Crystal	Space group	System	Theory	Remark	Ideal shear strength (first maximum of the true stress) [GPa]	Engineering shear strain γ at the ideal shear strength [%]	Relative change in ideal shear strength τ_max vs. the pure host [%]
elemental silicon (Si)	No. 227	ordered alloy with selenium at a site fraction x = 1/16 on the silicon sublattice, charge-neutral Si15Se cell with F-43m symmetry, sheared on the (111) plane in the [11-2] direction, remaining stresses relaxed to zero	RPBE	not checked against measurements; earlier instabilities weren't tested	6.19	35	-20.6